Computed values

Task: estimate the PBE0@PBE result for zinc monoxide (space group F-43m, #216).
Answer: computed band gap Eg 3.17 eV
Experimentally, ZnO (F-43m) has a band gap of 3.27 eV (zinc blende).

Task: estimate the SevenNet-l3i5 (machine-learned potential) result for MoWC (space group I-4m2, #119) (remark: without LO-TO splitting).
Answer: maximum zone-center phonon frequency (no LO-TO splitting) 665 1/cm

Task: estimate the PBEsol result for zinc-blende InP (space group F-43m) (-2.4% uniaxial strain along [110]).
Answer: directional harmonic mean hole mass ⟨1/mh*⟩⁻¹ 0.109 mₑ, isotropic shear modulus μ (Hill approximation) 32.13 GPa, modulus of elasticity (Hill average) 83.65 GPa, energy difference ΔE with respect to the unstrained lattice 4.295 meV/atom and uniaxial normal stress (compression negative) -2.223 GPa
As measured, unstrained InP (F-43m) has a hole mass of 0.64 m_e and a shear modulus of 34 GPa. As measured, unstrained InP (zincblende, F-43m) has a Young's modulus of 93.8 GPa (isotropic polycrystal average).

Q: What does vdW-DF-cx give for TiHf3N4 (space group Pm-3m, #221)?
A: The electronic density of states near the Fermi level (within about 0.2 eV) is 0.367 states/eV per atom.